Calculated properties

CuPt-ordered InAlP2 (space group R3m), -1% biaxial strain in the (0001) plane | GFN1-xTB (tight binding) | min. optical phonon freq. at Γ (imag. as negative) 50.20 cm⁻¹
V₃Mo₂Pd (space group No. 123) | r2SCAN-L | calculated band gap E_g 0.00 eV
TiAl3-type VPt₃, (100) biaxial strain, ε = +3% | HSE06 | min. optical phonon freq. at Γ (imag. as negative) 94.91 cm⁻¹
Sn4Pb2SeTe5 (space group P3m1) | r²SCAN (remark: without LO-TO splitting) | top zone-centre optical mode 137 cm⁻¹
ordered Cd₀.₆Zn₀.₄Se₀.₈Te₀.₂ (space group No. 8) | r²SCAN | V/N 27.4 Å³ per atom
Al3NP2 (space group P-4m2), +1.5% uniaxial strain along [001] | PET-MAD-S 1.6 (machine-learned potential) | isotropic average of the lattice thermal conductivity tensor at 300 K 40.13 W/(m·K) | κ_L (⊥ c, 300 K) 44.49 W/(m·K) | κ_L along the c axis at 300 K 31.41 W/(m·K) | average lattice thermal conductivity of the isotopically pure crystal at 300 K 40.14 W/(m·K)
SrCaZnTeO₆ (space group No. 8) | r2SCAN+D3(BJ)-ATM | orientationally averaged electronic relative permittivity ε_r,∞ 3.906 | orientationally averaged refractive index in the long-wavelength limit 1.976
ordered In₀.₅Al₀.₅P₀.₇₅As₀.₂₅ (space group No. 160), (0001) biaxial strain, ε = +1.5% | HSE06 | calculated minimum direct energy gap 1.613 eV | E_strained − E_unstrained 5.195 meV atom⁻¹ | half-trace of the in-plane stress tensor (compression negative) 2.300 GPa